Computed values

r2SCAN+D3(BJ) gives Na4SSe (No. 123) ((001) in-plane biaxial strain of +1%) a softest optical mode frequency at q = 0 (negative if unstable) of 123.9 cm⁻¹. r2SCAN gives α-titanium ((0001) in-plane biaxial strain of -0.8%) a softest optical mode frequency at q = 0 (negative if unstable) of 145.9 cm⁻¹. PET-OMat-S (machine-learned potential) gives niccolite (nickel arsenide) (+2% (10-10) biaxial strain, out-of-plane dimension fixed) a softest optical mode frequency at q = 0 (negative if unstable) of 103.1 cm⁻¹. LDA predicts that chalcopyrite zinc germanium arsenide (No. 122) (+0.5% strain applied along the [001] axis) has a softest optical mode frequency at q = 0 (negative if unstable) of 68.21 cm⁻¹. SevenNet-l3i5 (machine-learned potential) gives MnMg4S5 (P3m1) a softest optical mode frequency at q = 0 (negative if unstable) of 26.68 cm⁻¹. MACE-MPA-0+D3(BJ) (machine-learned potential) gives InGaPAs (No. 25) ((001) in-plane biaxial strain of +0.75%) a softest optical mode frequency at q = 0 (negative if unstable) of 69.59 cm⁻¹. PBEsol predicts that ScInN2 (No. 123) (keeping the ScGaN2 lattice) has a softest optical mode frequency at q = 0 (negative if unstable) of 161.8 cm⁻¹. GFN1-xTB (tight binding) gives Al3P2As (No. 44) a softest optical mode frequency at q = 0 (negative if unstable) of 88.25 cm⁻¹. PET-OMat-S (machine-learned potential) gives InAlSb2 (No. 156) a softest optical mode frequency at q = 0 (negative if unstable) of 37.03 cm⁻¹. LDA predicts that trigonal Te (P3221) (+1.6% uniaxial strain along [11-20]) has a softest optical mode frequency at q = 0 (negative if unstable) of 80.46 cm⁻¹. optB88-vdW predicts that hcp Ru (P63/mmc) has a softest optical mode frequency at q = 0 (negative if unstable) of 186.1 cm⁻¹. SevenNet-0 (machine-learned potential) predicts that LiO4I (No. 88) has a softest optical mode frequency at q = 0 (negative if unstable) of 46.65 cm⁻¹. PET-OMAD-S (machine-learned potential) predicts that A15-type V3Ge has a softest optical mode frequency at q = 0 (negative if unstable) of 136.5 cm⁻¹. r2SCAN+rVV10 predicts that Ba2SiN2Cl2 (No. 12) has a softest optical mode frequency at q = 0 (negative if unstable) of 71.34 cm⁻¹. PBEsol gives half-Heusler YNiBi ((001) in-plane biaxial strain of +3%) a softest optical mode frequency at q = 0 (negative if unstable) of 131.1 cm⁻¹. r2SCAN+D3(BJ)-ATM gives γ-gallium selenide (No. 160) a softest optical mode frequency at q = 0 (negative if unstable) of 59.35 cm⁻¹. PBEsol gives titanium nitride (+1% strain applied along the [001] axis) a softest optical mode frequency at q = 0 (negative if unstable) of 504.6 cm⁻¹. PET-MAD-S 1.6+D3(BJ) (machine-learned potential) predicts that La2SSe2 (No. 187) has a softest optical mode frequency at q = 0 (negative if unstable) of -70.41 cm⁻¹. PBE+D3(BJ) gives antimony(III) telluride (No. 166) (+4.5% strain applied along the [11-20] axis) a softest optical mode frequency at q = 0 (negative if unstable) of 51.58 cm⁻¹. PET-OMAD-S+D3(BJ) (machine-learned potential) gives wurtzite indium antimonide (No. 186) ((0001) in-plane biaxial strain of -0.5%) a softest optical mode frequency at q = 0 (negative if unstable) of 28.89 cm⁻¹. PBE gives Ti6GaPb (No. 187) a softest optical mode frequency at q = 0 (negative if unstable) of 92.37 cm⁻¹. r2SCAN predicts that B2 ruthenium aluminide (No. 221) ((001) in-plane biaxial strain of -1.2%) has a softest optical mode frequency at q = 0 (negative if unstable) of 331.5 cm⁻¹. MACE-MPA-0 (machine-learned potential) predicts that Pb2Mn2PAs (No. 25) (remark: doubtful: it relaxed to a cell whose proportions differ from the given one's by over 8%) has a softest optical mode frequency at q = 0 (negative if unstable) of 30.95 cm⁻¹. PET-MAD-S 1.6+D3(BJ) (machine-learned potential) predicts that BaScGeH (No. 187) has a softest optical mode frequency at q = 0 (negative if unstable) of 46.23 cm⁻¹. PET-OMAD-S (machine-learned potential) gives LiZnH2 (No. 123) a softest optical mode frequency at q = 0 (negative if unstable) of -35.23 cm⁻¹. vdW-DF-cx predicts that indium oxybromide (No. 59) (+1.5% strain applied along the [010] axis) has a softest optical mode frequency at q = 0 (negative if unstable) of 47.96 cm⁻¹. PBE predicts that 2H delafossite copper gallium oxide has a softest optical mode frequency at q = 0 (negative if unstable) of 50.80 cm⁻¹. MACE-MPA-0 (machine-learned potential) predicts that a 2D sheet of iron(II) bromide (strained +2% along both in-plane axes) has a softest optical mode frequency at q = 0 (negative if unstable) of 76.54 cm⁻¹. PBE gives Al3GaO6 (No. 8) (+4.5% (010) biaxial strain, out-of-plane dimension fixed) a softest optical mode frequency at q = 0 (negative if unstable) of 138.5 cm⁻¹. r2SCAN gives MgZnSeTe (No. 25) a softest optical mode frequency at q = 0 (negative if unstable) of 62.79 cm⁻¹. MACE-MPA-0 (machine-learned potential) predicts that Sr2BiTaO6 (P4/mmm) has a softest optical mode frequency at q = 0 (negative if unstable) of -214.7 cm⁻¹. CHGNet 0.3.0 (machine-learned potential) gives Ba2NiVO6 (No. 123) a softest optical mode frequency at q = 0 (negative if unstable) of -264.6 cm⁻¹.